DFT results

At the PET-OMAD-S (machine-learned potential) level, platinum aluminum silicide (PtAlSi) (F-43m, #216) shows an aggregate compressional wave velocity VP of 4.748 km s⁻¹, a transverse wave speed cT in a polycrystalline solid of 2.020 km s⁻¹ and a Debye characteristic temperature from elastic data of 268.6 K.
At the PET-OMat-S (machine-learned potential) level, intermetallic LaYCu2 (Fm-3m, #225) shows an aggregate compressional wave velocity VP of 3.710 km s⁻¹, a transverse wave speed cT in a polycrystalline solid of 1.823 km s⁻¹ and a Debye characteristic temperature from elastic data of 215.1 K.
At the PET-OMat-S (machine-learned potential) level, sodium lithium arsenide (NaLi2As) (Fm-3m, #225) shows an aggregate compressional wave velocity VP of 4.846 km s⁻¹, a transverse wave speed cT in a polycrystalline solid of 2.937 km s⁻¹ and a Debye characteristic temperature from elastic data of 378.4 K.
At the PBEsol level, SrMg2In3Pd2 (Cm) shows an aggregate compressional wave velocity VP of 3.708 km s⁻¹, a transverse wave speed cT in a polycrystalline solid of 1.830 km s⁻¹ and a Debye characteristic temperature from elastic data of 217.0 K.
According to PET-OMat-S (machine-learned potential), NbAgCo4 (F-43m) has an aggregate compressional wave velocity VP of 5.290 km s⁻¹, a transverse wave speed cT in a polycrystalline solid of 2.741 km s⁻¹ and a Debye characteristic temperature from elastic data of 390.6 K.
At the PBEsol level, ordered BaLaTe0.5S1.5 (Cm, #8) shows an aggregate compressional wave velocity VP of 4.276 km s⁻¹, a transverse wave speed cT in a polycrystalline solid of 2.394 km s⁻¹ and a Debye characteristic temperature from elastic data of 256.6 K.
According to vdW-DF3-opt1, LaCu4In (F-43m) has an aggregate compressional wave velocity VP of 4.289 km s⁻¹, a transverse wave speed cT in a polycrystalline solid of 2.152 km s⁻¹ and a Debye characteristic temperature from elastic data of 283.6 K.
At the PBEsol level, intermetallic LaPdZn2Al (Imm2, #44) shows an aggregate compressional wave velocity VP of 4.083 km s⁻¹, a transverse wave speed cT in a polycrystalline solid of 1.753 km s⁻¹ and a Debye characteristic temperature from elastic data of 220.3 K.